First-principles data

- Σ11 (113)[1-10] symmetric tilt grain boundary in rock-salt HfN: r2SCAN + Landauer transport (remark: this method missed its lab check on pure metals' clean boundaries; may not be converged) RA product 5.10 fΩ m², average electron reflection coefficient 85.2 %, Landauer conductance per unit area 0.1670 ×10¹⁵ S/m²
- symmetric Σ13(320) grain boundary in FCC Ag with tilt axis [001]: LAK + Landauer transport (remark: the same calculation in r2SCAN missed its lab check) RA product 0.113 fΩ m², average electron reflection coefficient 9.23 %, Landauer conductance per unit area 0.8167 ×10¹⁵ S/m²